First-principles data

r2SCAN run on Zr2C (P-3m1, No. 164) finished: V/N = 17.4 Å^3/atom
r2SCAN run on IrNiFe2 (Pmmm, No. 47) finished: V/N = 12.6 Å^3/atom
r²SCAN+rVV10 run on As8Te3 (R-3m, No. 166) finished: V/N = 24.4 Å^3/atom
r2SCAN run on Ni4CuAl2 (P21/m) finished: V/N = 11.3 Å^3/atom
r2SCAN run on Pd4MgSr2P3 (P-4m2, No. 115) finished: V/N = 18.6 Å^3/atom
r2SCAN run on HfIn2BaF8 (P2/m, No. 10) finished: V/N = 18.8 Å^3/atom
r²SCAN+rVV10 run on Sn4As3Se (C2/m) finished: V/N = 24.1 Å^3/atom
r2SCAN run on In2PdNa2O6 (C2/m, No. 12) finished: V/N = 13.1 Å^3/atom